DFT results

Formula & Symmetry & System & Functional & Result \\
\hline
MgZrZn3(001) & #63 & MgZrZn3 termination above MgZrZn3 & r2SCAN & outward shift δz of outer Mg atoms with respect to mid-slab 0.04 angstrom; outward shift δz of outer Zr atoms with respect to mid-slab -0.14 angstrom \\
BaSb2 & P21/m & (001) surface, ending in Sb over Ba & r²SCAN+rVV10 & outward shift δz of outer Sb atoms with respect to mid-slab -0.47 angstrom \\
Ba2LaInTe5(100) & #36 & a half-occupied layer of Ba2LaInTe5 termination above Ba2LaInTe5 & r²SCAN+rVV10 & outward shift δz of outer Ba atoms with respect to mid-slab -0.24 angstrom; outward shift δz of outer La atoms with respect to mid-slab -0.30 angstrom; outward shift δz of outer In atoms with respect to mid-slab -0.40 angstrom \\
BiCu3S4(102) & #121 & S termination above BiCu3S2 & r2SCAN & outward shift δz of outer S atoms with respect to mid-slab -0.21 angstrom \\
W & Pm-3n & (111) surface, ending in half a plane of W over 3 W & r2SCAN & outward shift δz of outer W atoms with respect to mid-slab -0.27 angstrom \\
ZrNb5C5(101) & #12 & ZrNb5C5 termination above ZrNb5C5 & r2SCAN & outward shift δz of outer Zr atoms with respect to mid-slab -0.02 angstrom \\
Tl2TiO3(100) & #62 & O termination above TlO & r2SCAN & outward shift δz of outer O atoms with respect to mid-slab -0.12 angstrom \\
Y4PtS2(001) & #63 & a half-occupied layer of YPt termination above Y & r2SCAN & outward shift δz of outer Y atoms with respect to mid-slab -0.15 angstrom; outward shift δz of outer Pt atoms with respect to mid-slab -0.74 angstrom \\
Li3Sr2NbN4(001) & #58 & Li2SrN2 termination above Li2Sr2Nb2N4 & r2SCAN & outward shift δz of outer N atoms with respect to mid-slab -0.40 angstrom; outward shift δz of outer Sr atoms with respect to mid-slab 0.28 angstrom; outward shift δz of outer Li atoms with respect to mid-slab -0.27 angstrom \\
Rb2Pt(CN)4(001) & #74 & 2 N termination above a half-occupied layer of Rb and 2 C & r2SCAN & outward shift δz of outer N atoms with respect to mid-slab 0.01 angstrom \\
Ba2CaC6O6N6(01-12) & #148 & O (out of BaO) termination above Ba (out of BaO) and C & r2SCAN & outward shift δz of outer O atoms with respect to mid-slab 0.12 angstrom \\
YPd2Al(10-10) & #194 & a half-occupied layer of Al termination above YPd2 & r2SCAN & outward shift δz of outer Al atoms with respect to mid-slab -0.21 angstrom \\
cubic spinel ZnGa2O4(110) & - & a half-occupied layer of O termination above a half-occupied layer of Ga, a half-occupied layer of O and ZnGaO2 & r2SCAN & outward shift δz of outer O atoms with respect to mid-slab 0.08 angstrom \\
Rb2Se3 & Cmc21 & (010) surface, ending in Rb over Rb and 2 Se & r²SCAN+rVV10 & outward shift δz of outer Rb atoms with respect to mid-slab -0.17 angstrom \\
CmPt2(111) & #227 & a half-occupied layer of Pt termination above Cm & r2SCAN & outward shift δz of outer Pt atoms with respect to mid-slab -0.07 angstrom \\
Ba3Bi2Se6 & C2/m & (010) surface, ending in Ba3Bi2Se6 over Ba3Bi2Se6 & r²SCAN+rVV10 & outward shift δz of outer Bi atoms with respect to mid-slab -0.40 angstrom \\
Sr3Cr2MoO9(10-11) & #164 & a half-occupied layer of SrO termination above CrO2, SrO and MoO2 & r²SCAN+U & outward shift δz of outer O atoms with respect to mid-slab 0.67 angstrom; outward shift δz of outer Sr atoms with respect to mid-slab -0.04 angstrom \\
Ba3Mo2O2(PO4)4 & P-1 & (010) surface, ending in O over O and Ba2O2 & r²SCAN+U & outward shift δz of outer O atoms with respect to mid-slab -0.06 angstrom \\
Ti5Si4(100) & #62 & Si termination above Ti3Si2 & r2SCAN & outward shift δz of outer Si atoms with respect to mid-slab 0.03 angstrom \\
double perovskite Sr2NdBiO6(11-3) & - & O (out of 3 O) termination above 2 O (out of 3 O) and O & r2SCAN & outward shift δz of outer O atoms with respect to mid-slab -0.45 angstrom \\
ThCr2Si2-type BaRh2As2(101) & - & a half-occupied layer of Ba termination above Rh & r2SCAN & outward shift δz of outer Ba atoms with respect to mid-slab 0.14 angstrom \\
sulvanite Cu3VS4 & P-43m & (110) surface, ending in half a plane of Cu over S & r2SCAN & outward shift δz of outer Cu atoms with respect to mid-slab -0.30 angstrom \\
B2 RhBe(111) & - & a half-occupied layer of Rh termination above Be & r2SCAN & outward shift δz of outer Rh atoms with respect to mid-slab -0.08 angstrom \\
La3Mg4Zn4 & Immm & (121) surface, ending in Mg over Zn & r2SCAN & outward shift δz of outer Mg atoms with respect to mid-slab -0.10 angstrom \\
SrCa2Zn4(001) & #71 & Ca termination above Zn & r2SCAN & outward shift δz of outer Ca atoms with respect to mid-slab -0.05 angstrom \\
Sc2Ni3Si & P63/mmc & (10-10) surface, ending in Sc2Ni over 2 Ni & r2SCAN & outward shift δz of outer Sc atoms with respect to mid-slab 0.06 angstrom; outward shift δz of outer Ni atoms with respect to mid-slab -0.05 angstrom \\
CaPdSi(001) & #14 & Pd termination above Ca & r2SCAN & outward shift δz of outer Pd atoms with respect to mid-slab -0.17 angstrom \\
Sc2CrF8(111) & #12 & F termination above F and F & r²SCAN+U & outward shift δz of outer F atoms with respect to mid-slab -0.23 angstrom \\
SbSe2(11-2) & #12 & SbSe2 termination above SbSe2 & r²SCAN+rVV10 & outward shift δz of outer Sb atoms with respect to mid-slab -0.15 angstrom \\
TiMoCu(101) & #129 & MoCu termination above Ti & r2SCAN & outward shift δz of outer Cu atoms with respect to mid-slab -0.14 angstrom; outward shift δz of outer Mo atoms with respect to mid-slab -0.19 angstrom \\
rhombohedral BaCN2(41-50) & - & N termination above BaC (out of BaCN), a half-occupied layer of N, Ba, C, N (out of BaCN), BaC and N & r2SCAN & outward shift δz of outer N atoms with respect to mid-slab -0.19 angstrom \\
Pt2ZnAl2(10-10) & #164 & a half-occupied layer of Zn termination above PtAl & r2SCAN & outward shift δz of outer Zn atoms with respect to mid-slab 0.00 angstrom \\